| Crystal | Symmetry | Method | Mean atomic volume [Å^3/atom] |
|---|---|---|---|
| CdCo₂F₆ | P3̄1m, No. 162 | r2SCAN+U | 12.8 |